Al4NSb3 in No. 121 (+4.5% uniaxial strain along [110], other dimensions held) was studied in DFT-PBEsol, where its softest optical mode frequency at q = 0 (negative if unstable) equals 78.98 cm⁻¹.

InAl4As2P3 in No. 160 was studied in MACE-MPA-0 (machine-learned potential), where its softest optical mode frequency at q = 0 (negative if unstable) equals 49.74 cm⁻¹.

Within DFT-r2SCAN, Zr3SiSe in No. 63 (+0.8% biaxial strain in the (001) plane) is found to have a softest optical mode frequency at q = 0 (negative if unstable) of 79.44 cm⁻¹.

InCdVBr6 in No. 149 (on the lattice of InMnVBr6) was studied in DFT-PBEsol, where its softest optical mode frequency at q = 0 (negative if unstable) equals 17.27 cm⁻¹.

Within PET-OMat-S (machine-learned potential), MoV2N in No. 12 is found to have a softest optical mode frequency at q = 0 (negative if unstable) of 190.2 cm⁻¹.

Within rVV10, P4Se4Br3Cl in No. 8 is found to have a softest optical mode frequency at q = 0 (negative if unstable) of 23.24 cm⁻¹.

HgP2 in P-3m1 was studied in r2SCAN+rVV10, where its softest optical mode frequency at q = 0 (negative if unstable) equals 16.15 cm⁻¹.

Within SG4, Hf2ZrRh in No. 123 (+1.6% uniaxial strain along [110], other dimensions held) is found to have a softest optical mode frequency at q = 0 (negative if unstable) of 77.62 cm⁻¹.